compound	symmetry	system	functional	remark	ΔH_f [eV/atom]
La2FeRuAl6	P4/mmm	periodic 1/1 multilayer	revTPSS	doubtful: it includes the strain energy of another functional's geometry	-0.41
HfTiWAl2Ga	Cm	1 + 1 superlattice	DFT-r2SCAN	-	-0.35
Mg2Zn2Cd2S4TeSe	Cm	periodic 1/1 multilayer	WC	doubtful: it includes the strain energy of another functional's geometry	-0.88
V3Mo3RhGa	R3	1 + 1 superlattice	TM	-	-0.21
Sn2MoWO8	Pmm2	2 + 2 superlattice	DFT-PBEsol	-	-1.77
Pd2NiPtSi2	P2_1/m	periodic 4/4 multilayer	MACE-MPA-0 (machine-learned potential)	-	-0.64
Cs2BiSbS4	R3m	periodic 1/1 multilayer	PET-OMAD-S (machine-learned potential)	-	-0.75
IrIn2Sn2	Aea2	periodic 1/1 multilayer	DFT-PBEsol	-	-0.15
beta-W-type Nb3In	-	-	SG4	-	-0.02
Zn2VSe2S2	C2	periodic 1/1 multilayer	optPBE-vdW	doubtful: it includes the strain energy of another functional's geometry	-0.68
Sr2GaNbO6	Fm-3m	-	DFT-PBEsol	-	-2.83
ordered Hf0.25Zr0.25Ti0.5Te2	P2_1/m	periodic 2/2 multilayer	rev-vdW-DF2	-	-0.78
TiNiGeSi	Pm	-	DFT (LDA)	doubtful: it includes the strain energy of another functional's geometry	-0.46
GeHfO3	R3m	-	DFT-r2SCAN	-	-2.74
ordered Zr0.5Ti0.5Ir3	R-3m	periodic 2/2 multilayer	MACE-MPA-0 (machine-learned potential)	-	-0.70
Cu4TiGeSe6	Cm	-	optPBE-vdW	doubtful: it includes the strain energy of another functional's geometry	-0.39